When Cs2Zn2O3 in C2/m is calculated with r2SCAN, the density is 5.65 g/cm³, the energy above competing phases is 21 meV/atom and the cohesive energy is 3.29 eV/atom.
We ran PBE on Ga4KLiPt3 in P4/mmm, No. 123 and found that its density is 9.20 g/cm³, its cohesive energy is 3.82 eV/atom and its states at Fermi level is 0.37 per eV per atom.
As measured, BiClS (Pnma) has a density of 6.04 g/cm³ (298 K, X-ray). We ran r2SCAN+rVV10 on BiClS in P21/m, No. 11 and found that its density is 5.78 g/cm³, its energy above competing phases is 13 meV/atom and its cohesive energy is 3.13 eV/atom.
When LaCuTe2 in P21/c is calculated with r2SCAN, the density is 6.70 g/cm³, the energy above competing phases is 30 meV/atom and the cohesive energy is 4.28 eV/atom.
In experiments on ThTe (CsCl type, Pm-3m), the density is 10.61 g/cm³ (X-ray density). We ran r2SCAN+rVV10 on ThTe in Fm-3m and found that its density is 9.58 g/cm³, its cohesive energy is 5.61 eV/atom and its states at Fermi level is 0.791 per eV per atom.
In experiments on LiOH·H2O (C2/m), the density is 1510 kg/m³ (monoclinic, 298 K). When LiOH·H2O in C2/m, No. 12 is calculated with rev-vdW-DF2, the density is 1.52 g/cm³ and the energy above competing phases is -20 meV/atom.
We ran r2SCAN on CuRbSe in P63/mmc, No. 194 and found that its density is 4.84 g/cm³, its energy above competing phases is 45 meV/atom and its cohesive energy is 3.17 eV/atom.
When Bi2O9Te3 in P63/m, No. 176 is calculated with r2SCAN, the density is 5.77 g/cm³, the energy above competing phases is 94 meV/atom and the cohesive energy is 3.74 eV/atom.